{"formula": "methylated amorphous SiO₂ as a model for SiOCH, with 2.8 Si–CH₃ nm⁻² and 1.4 OH nm⁻²", "case": "bis(ethylcyclopentadienyl)ruthenium adsorbed on a full inhibitor layer of HCOOH (bound by HCOOH + OH* → CHO2* + H2O; 1.4 per nm²), less one molecule per cell,, in-plane cell area 1.45 nm²", "xc": "HSE06-D3(BJ)//r2SCAN+rVV10", "remark": "not checked against measurements; one patch of a glass that a learned potential made; the slab may have a lower form", "molecular ΔE_ads (negative for binding) [eV]": -0.76}